Simulation summary

Calculations on In4HgSeTeS [P2/m] (1 + 1 superlattice) with PET-MAD-S 1.6 (machine-learned potential) yield a θD from elastic constants of 189.0 K. With BEEF-vdW, we obtain for orthorhombic Au2Zn3Cu3 [Pmmm] (1:1 superlattice) a V/N of 15 A^3/atom.